We ran one-shot HSE06 on r2SCAN+rVV10 orbitals and geometries on a Pca2_1 HfO₂ (011) slab in vacuum (8 cation layers) (polar axis c, with 1 × (O replaced by NH) on each face per 37 Å² cell) (remark: not checked against measurements; includes the effect of the field from its faces' net charge; it may have no barrier to the lower form; only metastable) and found that its excess energy per surface area (mean of both faces, relative to the crystal and free NH3 and H2O at 0 K) is 2.152 J/m² and its energy relative to the bulk monoclinic (P21/c) phase and free NH3 and H2O at 0 K is 695.4 meV per cation.
We ran PBEsol on r2SCAN+rVV10 geometries on a Pca2_1 ZrO₂ (011) slab in vacuum (8 cation layers) (polar axis c, with 2 × (O replaced by 2 F) on each face per 38 Å² cell) (remark: not checked against measurements; includes the effect of the field from its faces' net charge; it may have no barrier to the lower form; only metastable) and found that its excess energy per surface area (mean of both faces, relative to the crystal and free HF and H2O at 0 K) is -0.288 J/m² and its energy relative to the bulk monoclinic (P21/c) phase and free HF and H2O at 0 K is -32.9 meV per cation.